[RPBE] B2 AuCd (Pm-3m) (remark: not checked against measurements; the lattice has imaginary phonons at 295 K in one or more functionals): Fermi surface area summed over both spins = 32.0 Å⁻², mean Fermi velocity = 14.9 ×10⁵ m/s, density of states at the Fermi level = 0.272 states/(eV atom)
[RPBE] NbS (P-6m2) (remark: not checked against measurements): Fermi surface area summed over both spins = 37.5 Å⁻², mean Fermi velocity = 5.88 ×10⁵ m/s, density of states at the Fermi level = 0.690 states/(eV atom)
[RPBE] NbPd2 (Immm) (remark: not checked against measurements): Fermi surface area summed over both spins = 34.7 Å⁻², mean Fermi velocity = 5.63 ×10⁵ m/s, density of states at the Fermi level = 0.653 states/(eV atom)
[RPBE] B2 RuGa (remark: not checked against measurements): Fermi surface area summed over both spins = 51.8 Å⁻², mean Fermi velocity = 6.25 ×10⁵ m/s, density of states at the Fermi level = 0.997 states/(eV atom)
[DFT-HSE06] Rh2P (Fm-3m) (remark: not checked against measurements): Fermi surface area summed over both spins = 31.6 Å⁻², mean Fermi velocity = 10.8 ×10⁵ m/s, density of states at the Fermi level = 0.255 states/(eV atom)
[RPBE] ZrIr (Cmcm, orthorhombic) (remark: not checked against measurements): Fermi surface area summed over both spins = 17.6 Å⁻², mean Fermi velocity = 5.90 ×10⁵ m/s, density of states at the Fermi level = 0.371 states/(eV atom)
[DFT-r2SCAN] B19 WIr (Pmma, orthorhombic) (remark: not checked against measurements): Fermi surface area summed over both spins = 40.5 Å⁻², mean Fermi velocity = 6.89 ×10⁵ m/s, density of states at the Fermi level = 0.596 states/(eV atom)
[DFT-HSE06] Hf2PbC MAX phase (remark: not checked against measurements): Fermi surface area summed over both spins = 23.1 Å⁻², mean Fermi velocity = 8.66 ×10⁵ m/s, density of states at the Fermi level = 0.327 states/(eV atom)
[RPBE] AuGa2 (Fm-3m, cubic) (remark: not checked against measurements): Fermi surface area summed over both spins = 29.2 Å⁻², mean Fermi velocity = 11.6 ×10⁵ m/s, density of states at the Fermi level = 0.335 states/(eV atom)
[TASK] B2 RhBe (remark: not checked against measurements): Fermi surface area summed over both spins = 55.1 Å⁻², mean Fermi velocity = 9.35 ×10⁵ m/s, density of states at the Fermi level = 0.568 states/(eV atom)
[DFT-r2SCAN] CaAg (Cmcm, orthorhombic) (remark: not checked against measurements): Fermi surface area summed over both spins = 22.4 Å⁻², mean Fermi velocity = 7.11 ×10⁵ m/s, density of states at the Fermi level = 0.649 states/(eV atom)
[DFT-r2SCAN] Li2PdIn (F-43m) (remark: not checked against measurements): Fermi surface area summed over both spins = 33.8 Å⁻², mean Fermi velocity = 9.95 ×10⁵ m/s, density of states at the Fermi level = 0.353 states/(eV atom)
[RPBE] Li2PtIn (F-43m, cubic) (remark: not checked against measurements): Fermi surface area summed over both spins = 30.9 Å⁻², mean Fermi velocity = 9.23 ×10⁵ m/s, density of states at the Fermi level = 0.373 states/(eV atom)
[DFT-r2SCAN] RhB (P6_3/mmc, hexagonal) (remark: not checked against measurements): Fermi surface area summed over both spins = 16.7 Å⁻², mean Fermi velocity = 8.69 ×10⁵ m/s, density of states at the Fermi level = 0.126 states/(eV atom)
[TASK] LaOs2Si2 (I4/mmm, tetragonal) (remark: not checked against measurements): Fermi surface area summed over both spins = 19.1 Å⁻², mean Fermi velocity = 6.19 ×10⁵ m/s, density of states at the Fermi level = 0.384 states/(eV atom)
[DFT-HSE06] Ni2Ga3 (P-3m1) (remark: not checked against measurements): Fermi surface area summed over both spins = 24.2 Å⁻², mean Fermi velocity = 10.3 ×10⁵ m/s, density of states at the Fermi level = 0.220 states/(eV atom)
[TASK] Pt2Al3 (P-3m1, trigonal) (remark: not checked against measurements): Fermi surface area summed over both spins = 17.6 Å⁻², mean Fermi velocity = 11.5 ×10⁵ m/s, density of states at the Fermi level = 0.155 states/(eV atom)
[DFT-r2SCAN] ReBe2 (P6_3/mmc, hexagonal) (remark: not checked against measurements): Fermi surface area summed over both spins = 32.0 Å⁻², mean Fermi velocity = 6.49 ×10⁵ m/s, density of states at the Fermi level = 0.327 states/(eV atom)
[RPBE] Ta2AlC MAX phase (P6_3/mmc, hexagonal) (remark: not checked against measurements): Fermi surface area summed over both spins = 22.3 Å⁻², mean Fermi velocity = 6.42 ×10⁵ m/s, density of states at the Fermi level = 0.361 states/(eV atom)
[RPBE] Mg2Rh (I4/mmm) (remark: not checked against measurements): Fermi surface area summed over both spins = 22.6 Å⁻², mean Fermi velocity = 7.67 ×10⁵ m/s, density of states at the Fermi level = 0.339 states/(eV atom)
[DFT-PBEsol] Cu2HfIn (Fm-3m) (remark: not checked against measurements): Fermi surface area summed over both spins = 24.8 Å⁻², mean Fermi velocity = 7.56 ×10⁵ m/s, density of states at the Fermi level = 0.320 states/(eV atom)
[r2SCAN + spin-orbit coupling] PdAl2 (Fm-3m, cubic) (remark: not checked against measurements): Fermi surface area summed over both spins = 38.7 Å⁻², mean Fermi velocity = 11.6 ×10⁵ m/s, density of states at the Fermi level = 0.368 states/(eV atom)
[TASK] Ca (Im-3m) (remark: not checked against measurements; the lattice has imaginary phonons at 295 K in one or more functionals): Fermi surface area summed over both spins = 25.8 Å⁻², mean Fermi velocity = 6.76 ×10⁵ m/s, density of states at the Fermi level = 1.15 states/(eV atom)
[DFT-r2SCAN] Ni2ScAl (Fm-3m) (remark: not checked against measurements): Fermi surface area summed over both spins = 34.1 Å⁻², mean Fermi velocity = 5.37 ×10⁵ m/s, density of states at the Fermi level = 0.541 states/(eV atom)
[r2SCAN + spin-orbit coupling] o-ScRuSi (remark: not checked against measurements): Fermi surface area summed over both spins = 21.8 Å⁻², mean Fermi velocity = 2.88 ×10⁵ m/s, density of states at the Fermi level = 0.844 states/(eV atom)
[RPBE] hexagonal close-packed Ti (remark: not checked against measurements; the lattice has imaginary phonons at 295 K in one or more functionals): Fermi surface area summed over both spins = 25.8 Å⁻², mean Fermi velocity = 3.36 ×10⁵ m/s, density of states at the Fermi level = 0.944 states/(eV atom)
[RPBE] TaB (Cmcm) (remark: not checked against measurements): Fermi surface area summed over both spins = 20.9 Å⁻², mean Fermi velocity = 7.32 ×10⁵ m/s, density of states at the Fermi level = 0.217 states/(eV atom)
[DFT-HSE06] Au2Be (I4/mmm, tetragonal) (remark: not checked against measurements): Fermi surface area summed over both spins = 35.5 Å⁻², mean Fermi velocity = 14.7 ×10⁵ m/s, density of states at the Fermi level = 0.220 states/(eV atom)
[DFT-PBEsol] D022 Al3Ta, Strukturbericht D0_22 (remark: not checked against measurements): Fermi surface area summed over both spins = 5.69 Å⁻², mean Fermi velocity = 4.48 ×10⁵ m/s, density of states at the Fermi level = 0.198 states/(eV atom)
[RPBE] ZrBe2 (P6/mmm) (remark: not checked against measurements; the lattice has imaginary phonons at 295 K in one or more functionals): Fermi surface area summed over both spins = 30.7 Å⁻², mean Fermi velocity = 4.38 ×10⁵ m/s, density of states at the Fermi level = 0.620 states/(eV atom)
[DFT-PBEsol] CrB-type ScSi (remark: not checked against measurements): Fermi surface area summed over both spins = 21.1 Å⁻², mean Fermi velocity = 4.60 ×10⁵ m/s, density of states at the Fermi level = 0.528 states/(eV atom)
[r2SCAN + spin-orbit coupling] LiCu2Ge (Fm-3m, cubic) (remark: not checked against measurements): Fermi surface area summed over both spins = 32.8 Å⁻², mean Fermi velocity = 11.3 ×10⁵ m/s, density of states at the Fermi level = 0.226 states/(eV atom)